Calculated properties

Compound	Symmetry	Theory	Calculated optical gap by G0W0 and the Bethe-Salpeter equation [eV]	Energy of the lowest direct exciton by G0W0 and the Bethe-Salpeter equation [eV]	Calculated binding energy of the exciton that the optical gap counts [eV]	measured
O2Si	I-42d, No. 122	G0W0 with the Bethe-Salpeter equation (from r2SCAN)	8.49	8.49	1.33	O2Si (amorphous, fused silica): band gap = 9.0 eV (298 K)